Computed values

compound; space group; case; observed; theory; remark; result
CdI2-type SiS2; -; Te replacing S, substituted fraction x = 1/48; -; SevenNet-l3i5+D3(BJ) (machine-learned potential); -; substitutional energy 1.18 eV
Hf4SnSe9Te; No. 8; -; -; rVV10; -; cell volume per atom 26.8 A^3/atom
TaCo4Ag; F-43m; -; -; PBEsol+DMFT; -; "maximum dynamically screened moment of a d shell in the paramagnetic state 0.418 μ_B; instantaneous d-shell moment (maximum over sites) 1.489 μ_B"
NbPd14Ag; P4/mmm; -; -; DFT (LDA); -; average DOS within approximately ±0.4 eV of the Fermi level 1.140 states/eV per atom
CsK2YbP2O8; No. 164; N replacing O (site 1 of 2), substituted fraction x = 1/16; -; MACE-MPA-0 (machine-learned potential); -; substitutional energy 4.64 eV
NbCl2I2; No. 71; neutral antisite I on the Cl sublattice, 40 atoms per supercell; -; HSE06+D3(BJ); -; "calculated largest eigenvalue gap in the neighborhood of the Fermi level 1.827 eV; calculated energy of the lowest unoccupied state relative to the highest occupied state 1.827 eV"
W2Mo3S10; No. 8; sheet, 2-layer stack; -; HSE06+D3(BJ); -; electron affinity 4.10 eV
CaNiIn4; Cmcm; (110) surface, 4.2 Å film; -; DFT-HSE06; -; work function Φ 3.89 eV
Ta3Ti2VC6; P-1; Mo substituting for Ta (site 2 of 2), 1 in 6; -; DFT-r2SCAN; -; average DOS within approximately ±0.4 eV of the Fermi level 0.350 states/eV per atom
Sc3ZnGa3Ge2; No. 189; (10-10) face, 5.9 Å thick; -; r2SCAN+D3(BJ); -; work function Φ 3.36 eV
YCo2In; No. 51; (001) face, 21.2 Å thick; -; DFT-PBEsol; -; work function Φ 3.99 eV
Pb6Sn2Se3Te5; Amm2; neutral Se-on-Pb antisite (next to 5 Se and 1 Te), 32-atom cell, from the pure elements; -; LAK; doubtful: it includes the strain energy of another functional's geometry; formation energy 2.51 eV
Ba2Ru7O18; No. 2; -; -; SOGGA; -; "average DOS within approximately ±0.4 eV of the Fermi level 0.673 states/eV per atom; spin polarization around the Fermi energy -3.00 %; largest local magnetic moment (spin contribution) 0.748 μ_B"
Pb6Cd2SeTe7; No. 6; neutral antisite Pb on the Cd sublattice (next to 6 Te), 32 atoms per supercell; -; DFT-HSE06; -; "calculated largest eigenvalue gap in the neighborhood of the Fermi level 1.004 eV; calculated energy of the lowest unoccupied state relative to the highest occupied state 1.004 eV"
Sc5Pd4Al; No. 123; (110) face, 4.6 Å thick; -; DFT-HSE06; -; calculated bandgap energy 0.00 eV
VCr4Al; -; (101) film, about 8 Å thick, with Fe for the outermost Cr; -; WC; doubtful; total magnetic moment per atom 0.38 μ_B/atom
TiMo3N4; No. 194; -; -; r2SCAN+D3(BJ); -; E_form -0.87 eV/atom
Sc3PdO; No. 63; (110) face, 12.7 Å thick; -; optPBE-vdW; -; average DOS within approximately ±0.2 eV of the Fermi level 0.886 states/eV per atom
Y3Cu2; No. 65; -; -; DFT-PBEsol; -; average DOS within approximately ±0.2 eV of the Fermi level 1.014 states/eV per atom
CuAu-type CuInS2; -; Co replacing In, substituted fraction x = 1/8; -; DFT-HSE06; doubtful; net spin magnetic moment per cell 2 μ_B
CsCdAs; No. 129; (100) face, 13.8 Å thick; -; DFT-PBEsol; -; ionisation energy 2.89 eV
Pb5S2SeTe2; C2/m; (010) surface, 6.5 Å film; -; DFT-r2SCAN; -; calculated bandgap energy 0.33 eV
Hf2ZrNbN3; No. 160; -; -; DFT (LDA); -; average DOS within approximately ±0.2 eV of the Fermi level 0.482 states/eV per atom
MgHfAgZn; No. 216; -; -; DFT-r2SCAN; doubtful; average DOS within approximately ±0.4 eV of the Fermi level 0.367 states/eV per atom
GeSe2; No. 152; -; -; DFT-HSE06; -; cell volume per atom 27.5 A^3/atom
ScO2; C2/m; Mg substituting for Sc, 1 in 8; -; DFT-HSE06; doubtful: a missing or small moment may come from starting with too little spin, or none; "calculated largest eigenvalue gap in the neighborhood of the Fermi level 4.734 eV; calculated energy of the lowest unoccupied state relative to the highest occupied state 0.000 eV"
theta-TaN; P-6m2; -; TaN (hexagonal): formation enthalpy -251 kJ/mol (298 K); DFT (LDA); doubtful: it includes the strain energy of another functional's geometry; E_form -1.56 eV/atom
TiSn3S2Se6; No. 8; sheet, 1 layer thick; -; rVV10; -; E_form -0.43 eV/atom
MgRuAs; No. 189; -; -; HSE12; -; average DOS within approximately ±0.2 eV of the Fermi level 0.206 states/eV per atom
Nb2Ni2GeSi; No. 99; -; -; rev-vdW-DF2; -; average DOS within approximately ±0.4 eV of the Fermi level 0.702 states/eV per atom
LaRhNiSi2; No. 129; (100) face, 8.2 Å thick; -; DFT-r2SCAN; -; "⟨d_NN⟩ 2.499 Å; height difference between the highest and lowest nuclei in the film 6.255 Å; shortest nearest-neighbor distance 2.301 Å"
Ta4Ni3; No. 65; -; -; DFT-r2SCAN; -; average DOS within approximately ±0.4 eV of the Fermi level 0.860 states/eV per atom